Within PET-OMat-S (machine-learned potential), Na2SeO4 (space group Cmcm) (ε_[010] = -0.75%, uniaxial) is found to have an E_strain of 0.153 meV atom⁻¹ and an axial stress under uniaxial loading (tensile positive) of -0.461 GPa.

Within SevenNet-0 (machine-learned potential), Pd6AuCu2Sn3 (space group Pmmm) (-2.25% biaxial strain in the (010) plane, other dimensions held) is found to have an E_strain of 16.13 meV atom⁻¹ and a mean in-plane normal stress in the tension-positive convention of -7.509 GPa.

Within GGA-PBEsol, Sn3Ge2Si7 (space group P3m1) (+1% biaxial strain in the (11-20) plane) is found to have an E_strain of 2.157 meV atom⁻¹ and a mean in-plane normal stress in the tension-positive convention of 1.417 GPa.

Within MACE-MPA-0 (machine-learned potential), RuNi5 (space group Amm2) (biaxially strained by +1.2% in the (010) plane) is found to have an E_strain of 3.766 meV atom⁻¹ and a mean in-plane normal stress in the tension-positive convention of 4.342 GPa.

MnHg3Se4 (space group P-43m) ((111) biaxial strain, ε∥ = +1%, ε⊥ = 0) was studied in MACE-MPA-0 (machine-learned potential), where its E_strain equals 1.697 meV atom⁻¹ and its mean in-plane normal stress in the tension-positive convention equals 0.900 GPa.

C12H4I4O2S4 (space group P-1) (+0.5% biaxial strain in the (100) plane) was studied in rVV10, where its E_strain equals 0.080 meV atom⁻¹ and its mean in-plane normal stress in the tension-positive convention equals 0.157 GPa.

Cu2CoSnS4 (space group Fmm2) (under uniaxial strain of -3% in the [010] direction, other dimensions fixed) was studied in MACE-MPA-0 (machine-learned potential), where its E_strain equals 5.826 meV atom⁻¹ and its axial stress under uniaxial loading (tensile positive) equals -3.195 GPa.

B3 BeTe (applied [110]–[001] shear of +4.5%) was studied in r2SCAN+SOC, where its E_strain equals 7.459 meV atom⁻¹ and its shear stress component equals 2.346 GPa.

CSi5 (space group R32) (-0.5% biaxial strain in the (0001) plane) was studied in GFN1-xTB (tight binding), where its E_strain equals 0.596 meV atom⁻¹ and its mean in-plane normal stress in the tension-positive convention equals -1.107 GPa.

AgHg2GaTe4 (space group I-42m) (biaxially strained by -2.25% in the (001) plane) was studied in mBEEF, where its E_strain equals 5.466 meV atom⁻¹ and its mean in-plane normal stress in the tension-positive convention equals -1.032 GPa.

TiAl7 (space group Fm-3m) (+2% biaxial strain in the (001) plane, other dimensions held) was studied in PET-OMat-S (machine-learned potential), where its E_strain equals 8.049 meV atom⁻¹ and its mean in-plane normal stress in the tension-positive convention equals 3.614 GPa.

Cd5SSeTe3 (space group R3m) (biaxially strained by +1.5% in the (0001) plane) was studied in Stillinger-Weber (force field), where its E_strain equals 3.980 meV atom⁻¹ and its mean in-plane normal stress in the tension-positive convention equals 1.367 GPa.

Within MACE-MPA-0 (machine-learned potential), Ca3ZnO (space group Pm-3m) (+1% biaxial strain in the (110) plane) is found to have an E_strain of 1.409 meV atom⁻¹ and a mean in-plane normal stress in the tension-positive convention of 0.981 GPa.

B1 AlN (ε_[001] = -1.5%, uniaxial) was studied in CHGNet 0.3.0+D3(BJ) (machine-learned potential), where its E_strain equals 2.142 meV atom⁻¹ and its axial stress under uniaxial loading (tensile positive) equals -5.554 GPa.

GaAl4As5 (space group I-4m2) (ε_[110] = +2%, uniaxial) was studied in GFN1-xTB (tight binding), where its E_strain equals 1.420 meV atom⁻¹ and its axial stress under uniaxial loading (tensile positive) equals 1.068 GPa.

Within GGA-PBEsol, Ti4Ru6Bi2SbAs (space group Cm) (biaxially strained by -1% in the (001) plane) is found to have an E_strain of 3.414 meV atom⁻¹ and a mean in-plane normal stress in the tension-positive convention of -3.104 GPa.

Rb2AgTlF6 (space group C2/m) (ε_[100] = -2%, uniaxial) was studied in r²SCAN, where its E_strain equals 0.770 meV atom⁻¹ and its axial stress under uniaxial loading (tensile positive) equals -0.573 GPa.

alpha-cristobalite GeO2 (space group P41212) (ε_[110] = -2.4%, uniaxial) was studied in MACE-MPA-0 (machine-learned potential), where its E_strain equals 1.054 meV atom⁻¹ and its axial stress under uniaxial loading (tensile positive) equals -0.878 GPa.

Within MACE-MPA-0 (machine-learned potential), K2BaMnV2O8 (space group P-3m1) (biaxially strained by -2% in the (11-20) plane) is found to have an E_strain of 4.598 meV atom⁻¹ and a mean in-plane normal stress in the tension-positive convention of -2.468 GPa.

HfZrTiRuN4 (space group P2/m) (biaxially strained by +4.5% in the (001) plane) was studied in PET-OMAD-S (machine-learned potential), where its E_strain equals 43.94 meV atom⁻¹ and its mean in-plane normal stress in the tension-positive convention equals 13.87 GPa.

Pd4AuCuSn4 (space group Pm) (ε_[010] = +3.6%, uniaxial) was studied in GGA-PBEsol (remark: doubtful), where its E_strain equals 7.134 meV atom⁻¹.

D019 WCo3 (space group P63/mmc) (biaxially strained by -0.8% in the (10-10) plane) was studied in EAM (force field), where its E_strain equals -27.23 meV atom⁻¹ and its mean in-plane normal stress in the tension-positive convention equals 7.898 GPa.

Within GGA-PBEsol, BaNb2O6 (space group Pmma) ((010) biaxial strain, ε∥ = +1.6%, ε⊥ = 0) is found to have an E_strain of 6.222 meV atom⁻¹ and a mean in-plane normal stress in the tension-positive convention of 4.772 GPa.

CuGa4AlTe8 (space group P-42m) (+3% uniaxial strain along [001], other dimensions held) was studied in PET-OMat-S (machine-learned potential), where its E_strain equals 3.810 meV atom⁻¹ and its axial stress under uniaxial loading (tensile positive) equals 1.282 GPa.